DFT results

We ran PBE on tetragonal Hf2O8SiTi in I-4m2 and found that its highest zone-center phonon frequency of the computed cell is 932.9 cm⁻¹. We ran PBEsol on a Ca-on-K substitution in tetragonal KNiPS4 in P42/mnm (1/4 substitution) and found that its a-axis lattice constant is 8.182 angstrom, its c is 10.31 angstrom, its average of the 8 shortest interatomic distances from the doping site is 3.053 angstrom and its ΔV/V (per-atom volumes) is -5.522 %.